Task: estimate the r²SCAN result for Zn4Ta2O9 (P-1).
Answer: cohesion energy calculated with SO coupling 5.40 eV atom⁻¹

Q: What does r²SCAN give for WN₂ (Fd3̄m)?
A: The cohesion energy calculated with SO coupling is 6.01 eV atom⁻¹.

Q: What does r2SCAN+rVV10 give for C9H14N2O4Pt (P-1)?
A: The cohesion energy calculated with SO coupling is 4.66 eV atom⁻¹.

Task: estimate the r²SCAN result for La3CoWO6S3 (P63/m).
Answer: cohesion energy calculated with SO coupling 6.23 eV atom⁻¹

Q: What does r²SCAN give for LiScHfS4 (Imma)?
A: The cohesion energy calculated with SO coupling is 5.27 eV atom⁻¹.

Task: estimate the r²SCAN result for IrCaO₃ (P6₃22).
Answer: cohesion energy calculated with SO coupling 5.24 eV atom⁻¹

Q: What does r²SCAN give for Li2HfS3 (C2/c)?
A: The cohesion energy calculated with SO coupling is 4.71 eV atom⁻¹.

Q: What does r²SCAN give for OsRb₃H₇ (Fmm2)?
A: The cohesion energy calculated with SO coupling is 2.72 eV atom⁻¹.

Q: What does r²SCAN give for AlPtTa (F4̄3m)?
A: The cohesion energy calculated with SO coupling is 6.21 eV atom⁻¹.

Task: estimate the r²SCAN result for PtBeF₆ (R3̄).
Answer: cohesion energy calculated with SO coupling 3.96 eV atom⁻¹

Q: What does r²SCAN give for TaScCa₂O₆ (P2₁/m)?
A: The cohesion energy calculated with SO coupling is 6.75 eV atom⁻¹.

Task: estimate the r²SCAN result for WCa₂O₅ (Pnma).
Answer: cohesion energy calculated with SO coupling 6.17 eV atom⁻¹

Task: estimate the r²SCAN result for K4OsO4 (C2/m).
Answer: cohesion energy calculated with SO coupling 3.97 eV atom⁻¹

Q: What does r²SCAN give for IrMgNaH₄ (P2₁/m)?
A: The cohesion energy calculated with SO coupling is 3.08 eV atom⁻¹.

Task: estimate the r²SCAN result for CrPtLi₄O₆ (C2).
Answer: cohesion energy calculated with SO coupling 4.53 eV atom⁻¹

When TaS2 (phase not stated) is measured, the cohesive energy is 5.87 eV per atom.
Task: estimate the r2SCAN+rVV10 result for 2H-TaS₂.
Answer: cohesion energy calculated with SO coupling 5.88 eV atom⁻¹